DFT results

formula; symmetry; case; theory; result
wurtz-stannite AgCd2GaS4; -; (010)-oriented surface, Cd2S2 termination above GaS; DFT (r2SCAN); surface energy σ 0.40 J/m^2
MoIr3; P63/mmc; -; DFT (r2SCAN); total DOS at the Fermi energy calculated with SOC 0.53 per eV per atom